Calculated properties

ordered Na$_{0.5}$Li$_{0.5}$NbO$_3$ (space group R3), (0001)-plane biaxial strain: +1.2%
functional: rev-vdW-DF2
reciprocal of the direction-averaged inverse hole effective mass: 2.762 m_e

AgSbF$_2$Br$_2$ (space group Pmn2$_1$)
functional: LDA
remark: doubtful
reciprocal of the direction-averaged inverse hole effective mass: 1.278 m_e